DFT results

compound & symmetry & method & result \\
\hline
AgRe2O8 & P-1 & r2SCAN+rVV10 shifted to the HSE06 gap & refractive index at 589 nm (at 46° from c) 2.01; refractive index at 589 nm (at 41° from b) 2.18; refractive index at 589 nm (at 41° from a) 2.18 \\
Cs3Y3ZrSe8 & R-3m & r2SCAN+rVV10 shifted to the HSE06 gap & refractive index at 589 nm (across c) 2.63; refractive index at 589 nm (along c) 2.40 \\